At the r²SCAN + SOC level, Na2SrCeBr8 (P2/m) shows a hole-band spin splitting of 0.00 meV, a linear spin-splitting coefficient for holes of 0.00 eV Å, a conduction-electron spin splitting of 0.00 meV and a spin-splitting strength α in the conduction band of 0.00 eV Å.

According to r²SCAN + SOC, Li2CaGeO4 (I-42m) has a hole-band spin splitting of 0.00 meV and a conduction-electron spin splitting of 0.00 meV.

According to r²SCAN + SOC, Cd3SeS2 (Fdd2) has a hole-band spin splitting of 0.00 meV and a conduction-electron spin splitting of 0.00 meV.

At the r²SCAN + SOC level, Sr2B5O9(OH) (P2_1/c) shows a hole-band spin splitting of 0.00 meV, a linear spin-splitting coefficient for holes of 0.00 eV Å, a conduction-electron spin splitting of 0.00 meV and a spin-splitting strength α in the conduction band of 0.00 eV Å.

At the r²SCAN + SOC level, Cs3Hg2Cl7 (I4/mmm) shows a hole-band spin splitting of 0.00 meV, a linear spin-splitting coefficient for holes of 0.00 eV Å, a conduction-electron spin splitting of 0.00 meV and a spin-splitting strength α in the conduction band of 0.00 eV Å.

At the r²SCAN + SOC level, Li2AcRhH8 (P-3m1) shows a hole-band spin splitting of 0.00 meV, a linear spin-splitting coefficient for holes of 0.00 eV Å, a conduction-electron spin splitting of 0.00 meV and a spin-splitting strength α in the conduction band of 0.00 eV Å.

At the r²SCAN + SOC level, ordered Sr2NBr0.5Cl0.5 (P2/m) shows a hole-band spin splitting of 0.00 meV, a linear spin-splitting coefficient for holes of 0.00 eV Å, a conduction-electron spin splitting of 0.00 meV and a spin-splitting strength α in the conduction band of 0.00 eV Å.

According to r²SCAN + SOC, SrAg2Br4 (C2/m) has a hole-band spin splitting of 0.00 meV, a linear spin-splitting coefficient for holes of 0.00 eV Å, a conduction-electron spin splitting of 0.00 meV and a spin-splitting strength α in the conduction band of 0.00 eV Å.

According to r²SCAN + SOC, Li(H2Se)(SeH) (C2/m) has a hole-band spin splitting of 0.00 meV, a linear spin-splitting coefficient for holes of 0.00 eV Å, a conduction-electron spin splitting of 0.00 meV and a spin-splitting strength α in the conduction band of 0.00 eV Å.

According to r²SCAN + SOC, CdInAsS (R3m) has a hole-band spin splitting of 0.00 meV, a conduction-electron spin splitting of 0.00 meV and a spin-splitting strength α in the conduction band of 0.17 eV Å.

According to r²SCAN + SOC, CsSiTe3 (Cc) has a hole-band spin splitting of 5 meV, a linear spin-splitting coefficient for holes of 0.14 eV Å, a conduction-electron spin splitting of 4 meV and a spin-splitting strength α in the conduction band of 0.11 eV Å.

At the r²SCAN + SOC level, HfZrON2 (I4mm) shows a hole-band spin splitting of 8 meV, a conduction-electron spin splitting of 0.00 meV and a spin-splitting strength α in the conduction band of 0.06 eV Å.